DFT results

When the (110) surface of BeGeP2 (space group I-42d) (sites: 1) is calculated with the study of adsorption in the RPA (on RPBE's orbitals and r²SCAN's structures), the E_ads(O) from the RPA is -0.17 eV, the E_ads(S) from the RPA is -0.36 eV and the ΔΔE_ads(O − S) at the RPA level is 0.18 eV.

We ran r2SCAN on Co3 Fe1 Mn4 (space group Immm) and found that its enthalpy of formation is -0.17 eV atom⁻¹.

We ran r2SCAN on Al1 Au2 Zn1 (space group Fm-3m) and found that its bulk modulus B is 138 GPa.

When Al2 Ga1 N3 (space group Cm) is calculated with the study of doping limits (r²SCAN, against HSE06's band edges), the n-type doping limit below the CBM is -0.17 eV and the p-type pinning level E_pin − E_VBM is 0.42 eV.

We ran r2SCAN on a (100)-oriented Li3 Pd1 surface (space group Fm-3m) and found that its WF is 2.86 eV.

We ran the study of doping limits (r²SCAN, against HSE06's band edges) on Be1 Ge2 N4 Zn1 (space group Pc) and found that its p-type pinning level E_pin − E_VBM is 1.31 eV, its n-type doping limit below the CBM is 0.88 eV and its higher of the two doping limits, each measured into the gap from its band edge is 1.31 eV.

When Ga3 In1 Sb4 (space group P-43m) is calculated with HSE06+D3, the theoretical smallest direct gap is 0.72 eV, the theoretical band gap in the presence of spin-orbit coupling is 0.46 eV, the theoretical density is 5.81 g/cm³ and the E_compound − E_competing phases is 16 meV atom⁻¹. Experiment gives Ga0.75In0.25Sb (alloy, F-43m) a band gap of 0.5 eV (polycrystal, 300 K, electrical and optical).

We ran r2SCAN on Ag2 Cd1 S4 Si1 (space group Pmn2_1) and found that its electronic dielectric permittivity εel (r2SCAN meta-GGA) is 5.81.